Simulation summary

1. interstitial H at the (10 -6 -4 1)/(8 -6 -2 -9) asymmetric grain boundary (70°) of hcp Ru, rank 102 among 112 sites, lowest MLIP energy first, solute density 0.99 nm⁻²: r²SCAN minimum H-Ru internuclear distance 1.76 Å, QTAIM (Bader) atomic charge of the H solute -0.27 e, V_Vor of solute H 8.2 Å3
2. interstitial H at the Σ3 (112)[1-10] symmetric tilt grain boundary in CsCl-type RuAl, 1.15 solute atoms per nm²: r²SCAN minimum H-Ru internuclear distance 1.80 Å, minimum H-Al internuclear distance 2.03 Å, QTAIM (Bader) atomic charge of the H solute -0.45 e, extra boundary-normal displacement of the grains compared with the clean boundary (positive = expansion) 0.02 Å